monoclinic In2Si2O7(110)/tetragonal GeO2(100) heterojunction by r2SCAN+rVV10 with HSE06 band edges → VBO (In2Si2O7 − GeO2) 1.31 eV, CBO (In2Si2O7 − GeO2) 2.34 eV
cubic LiBr(100)/TiO2(112) [I41/amd] heterojunction by r2SCAN+rVV10 with HSE06 band edges → VBO (LiBr − TiO2) 0.993 eV, CBO (LiBr − TiO2) 3.53 eV
orthorhombic ZrO2(210)/rhombohedral NaNO3(10-11) by r2SCAN+rVV10 → W_sep 1.04 J m-2, minimum distance across the interface d_min 2.21 angstrom, interface dipole (ID) 0.566 eV
trigonal La2O2S(0001)/InSe(0001) [P63/mmc] heterojunction by r2SCAN+rVV10 with HSE06 band edges → VBO (La2O2S − InSe) 0.186 eV, CBO (La2O2S − InSe) 3.15 eV
Pn-3m Cu2O(111) on Pmc21 AlGaN2(010) [wurtzite (10-10)] by r2SCAN+rVV10 with HSE06 band edges → VBO (Cu2O − AlGaN2) 1.28 eV, CBO (Cu2O − AlGaN2) -1.15 eV
hexagonal Hf(10-10)/4H SiC(10-10) by r2SCAN+rVV10 → minimum distance across the interface d_min 2.26 angstrom, interface dipole (ID) -0.980 eV
I41/amd Sn(110) on Pmn21 Cu3PSe4(110) by r2SCAN+rVV10 (remark: this method failed a lab check: work of separation) → W_sep 0.571 J m-2
cubic LiGa(110) contact on cubic MgSe2(100) by r2SCAN+rVV10 with HSE06 band edges (remark: this method failed a lab check: a barrier's change between two metals on one substrate) → n-type Schottky barrier height 1.47 eV, p-type Schottky barrier height 1.19 eV
cubic PbF2(111)/SnSe(100) [Pnma] by r2SCAN+rVV10 → W_sep 0.322 J m-2, minimum distance across the interface d_min 2.72 angstrom, interface dipole (ID) 0.0565 eV
cubic ZrN(100)/cubic Nb(100) by r2SCAN+rVV10 → W_sep 4.63 J m-2, minimum distance across the interface d_min 2.15 angstrom, work function difference (ZrN minus Nb) -1.38 eV
calcium tetrafluoroborate (Ca(BF4)2) [P4/nnc] by GW (G0W0@r2SCAN) → theoretical band gap 13.7 eV
Ti2AlN on ZnS(001) by DFT (r2SCAN) → interfacial energy per unit area (γ_int) -1.02 J m-2
Si0.5Ge0.5/Si0.78125Ge0.21875 on Si(001) by HSE06 with spin–orbit coupling → CBO (Si0.78125Ge0.21875 − Si0.5Ge0.5) -0.116 eV, VBO (Si0.5Ge0.5 − Si0.78125Ge0.21875) 0.291 eV, theoretical energy gap of Si0.5Ge0.5 0.781 eV, theoretical energy gap of Si0.78125Ge0.21875 0.956 eV
HfC/BeTe(110) interface by r2SCAN with HSE06 band edges (remark: this method failed a lab check: a barrier's change between two contacts on one III–V crystal; this method failed a lab check: a barrier's change between two nitrides or other such compounds on Si or Ge) → n-type Schottky barrier height 1.43 eV, p-type Schottky barrier height 0.981 eV
Pt3Os on top of a-ZrO2 by DFT (r2SCAN) (remark: a learned potential made the glass; this method failed a lab check: effective work function on HfO₂) → effective work function 4.91 eV
monolayer antimonene on Bi(0001) by r2SCAN+rVV10 with HSE06 band edges (remark: this method failed a lab check: a barrier's change between two contacts, against spectra) → n-type Schottky barrier height 0.537 eV, p-type Schottky barrier height 0.933 eV
hexagonal BN(0001)/monoclinic HfO2(10-1) heterojunction by r2SCAN+rVV10 with HSE06 band edges → VBO (BN − HfO2) 1.19 eV, CBO (BN − HfO2) 1.04 eV
Pm-3m SrTiO3(110) on P21/c LaTaO4(001), fit 2 by r2SCAN+rVV10 → W_sep 1.32 J m-2, minimum distance across the interface d_min 2.16 angstrom, interface dipole (ID) 0.244 eV
cubic BaF2(111)/cubic Si(111) heterojunction by r2SCAN+rVV10 with HSE06 band edges → VBO (BaF2 − Si) -6.17 eV, CBO (BaF2 − Si) 1.55 eV
(001) ordered Hf0.875Zr0.125O2 surface [I-4m2] by DFT (r2SCAN) → E_surf 1.4 J m-2
rhombohedral GaF3(10-14)/tetragonal AlInAs2(112) [zincblende (110)] heterojunction by r2SCAN+rVV10 with HSE06 band edges → VBO (GaF3 − AlInAs2) -5.93 eV, CBO (GaF3 − AlInAs2) 0.433 eV
P63mc MgTe(10-10) on Fm-3m PbSe(111) by r2SCAN+rVV10 → W_sep 0.596 J m-2, minimum distance across the interface d_min 2.64 angstrom, interface dipole (ID) 1.08 eV
TiSi2(111) [Fddd] contact on orthorhombic CaSnO3(001) by r2SCAN+rVV10 with HSE06 band edges (remark: this method failed a lab check: a barrier's change between two metals on one substrate) → n-type Schottky barrier height 0.605 eV, p-type Schottky barrier height 3.60 eV
cubic ZnS(110)/rhombohedral MgTiO3(01-12) heterojunction by r2SCAN+rVV10 with HSE06 band edges → VBO (ZnS − MgTiO3) 2.01 eV, CBO (ZnS − MgTiO3) 0.147 eV
cubic CoGa(110)/cubic SrO(100) by r2SCAN+rVV10 → minimum distance across the interface d_min 1.93 angstrom, interface dipole (ID) 2.09 eV
C4VW3 [P63/mmc] by DFT (r2SCAN) (remark: the magnetic order is undecided) → maximum local magnetic moment 0.64 μ_B, saturation magnetic polarisation Js 0.11 T, modulus of the electron spin polarization P(EF) 50 %, energy gain of the FM state over the most stable alternative spin configuration 3 meV per magnetic atom
cubic LaPb3(111) contact on hexagonal K3Sb(0001) by r2SCAN+rVV10 with HSE06 band edges (remark: this method failed a lab check: a barrier's change between two metals on one substrate) → n-type Schottky barrier height -0.0173 eV, p-type Schottky barrier height 0.886 eV
cubic NaBr(100)/orthorhombic Li2PdO2(001) heterojunction by r2SCAN+rVV10 with HSE06 band edges → VBO (NaBr − Li2PdO2) -1.84 eV, CBO (NaBr − Li2PdO2) 0.249 eV
cubic Cr(100)/cubic VN(100) by r2SCAN+rVV10 → minimum distance across the interface d_min 1.95 angstrom, work function difference (Cr minus VN) 0.0229 eV
I41/amd TiO2(101) on I-42m Cu2ZnGeS4(110), fit 2 by r2SCAN+rVV10 with HSE06 band edges → VBO (TiO2 − Cu2ZnGeS4) -2.44 eV, CBO (TiO2 − Cu2ZnGeS4) -0.511 eV
cubic KCl(100)/tetragonal Cu2CdSnTe4(001) by r2SCAN+rVV10 → W_sep 0.268 J m-2, minimum distance across the interface d_min 2.41 angstrom, interface dipole (ID) -1.01 eV
trigonal MgAl2C2(10-11)/cubic AlP(110) heterojunction by r2SCAN+rVV10 with HSE06 band edges → VBO (MgAl2C2 − AlP) 0.855 eV, CBO (MgAl2C2 − AlP) 1.12 eV